Q: What does DFT (LDA) give for the Ti2Sn(001) surface in No. 139 (13.5 Å film)?
A: The surface energy is 3.0 J/m2.

Q: What does DFT (PBEsol) give for YLu5Al2N2 in No. 139?
A: The formation energy is -1.0 eV/atom.

Task: estimate the DFT (PBEsol) result for the Zr4AuGe(101) surface in No. 124 (8.4 Å film).
Answer: work function 3.7 eV

Q: What does LAK give for the Ta2RuNiSn2(110) surface in No. 122 (8.6 Å film) (remark: doubtful: it includes the strain energy of another functional's geometry)?
A: The surface energy is 1.9 J/m2.